{"formula": "ZrNb2N", "sg": "P4/nmm", "xc": "r2SCAN", "density of electronic states g(E) within roughly 0.4 eV on either side of the Fermi level [states/eV per atom]": 0.735}
{"formula": "CuNiZn2Ge", "sg": "P2/m", "case": "1/1 SL", "xc": "SOGGA11", "density of electronic states g(E) within roughly 0.4 eV on either side of the Fermi level [states/eV per atom]": 0.290}
{"formula": "Cu3In", "sg": "I4/mmm", "xc": "HSE06", "density of electronic states g(E) within roughly 0.4 eV on either side of the Fermi level [states/eV per atom]": 0.234}
{"formula": "CaYSe2", "sg": "P4/mmm", "xc": "LDA", "density of electronic states g(E) within roughly 0.4 eV on either side of the Fermi level [states/eV per atom]": 0.328}
{"formula": "ordered Ga0.5Al0.25In0.25O", "sg": "R-3m", "case": "1/1 SL", "xc": "PBEsol", "density of electronic states g(E) within roughly 0.4 eV on either side of the Fermi level [states/eV per atom]": 0.075}
{"formula": "NbVSe4", "sg": "R3m", "case": "1 + 1 superlattice", "xc": "optB88-vdW", "density of electronic states g(E) within roughly 0.4 eV on either side of the Fermi level [states/eV per atom]": 0.523, "spin polarization around the Fermi energy [%]": -19.50, "highest spin magnetic moment among all atomic sites [μ_B]": 0.843}
{"formula": "MoWIrPt5", "sg": "Amm2", "case": "1/1 SL", "xc": "LDA", "density of electronic states g(E) within roughly 0.4 eV on either side of the Fermi level [states/eV per atom]": 0.821}
{"formula": "La2Ir3NiAs2P2", "sg": "P-4m2", "case": "1/1 SL", "xc": "PBEsol", "density of electronic states g(E) within roughly 0.4 eV on either side of the Fermi level [states/eV per atom]": 0.598}
{"formula": "CaAu3Ga", "sg": "I4mm", "xc": "HSE06", "density of electronic states g(E) within roughly 0.4 eV on either side of the Fermi level [states/eV per atom]": 0.319}
{"formula": "HfTiO", "sg": "P2/c", "case": "2/2 SL", "xc": "r2SCAN", "density of electronic states g(E) within roughly 0.4 eV on either side of the Fermi level [states/eV per atom]": 0.311}
{"formula": "TaTiCo2", "sg": "Pmmm", "case": "3 + 3 superlattice", "xc": "PBEsol", "remark": "doubtful", "density of electronic states g(E) within roughly 0.4 eV on either side of the Fermi level [states/eV per atom]": 1.134, "spin polarization around the Fermi energy [%]": 8.36, "highest spin magnetic moment among all atomic sites [μ_B]": 0.823}
{"formula": "CaCu2Sn2", "sg": "C2/m", "xc": "HSE06", "density of electronic states g(E) within roughly 0.4 eV on either side of the Fermi level [states/eV per atom]": 0.292}